Simulation summary

Q: What does HSE give for interstitial copper near the SiO2-on-Si0.75Ge0.25(001) interface, Si0.75Ge0.25 strained to Si (2.3 Å into the Si0.75Ge0.25 from interface 2, bonded to 1 Ge + 5 Si at charge +1) (remark: one site in one model; shallow levels aren't counted)?
A: The charge state stable throughout the band gap of Si0.75Ge0.25 is 1 e.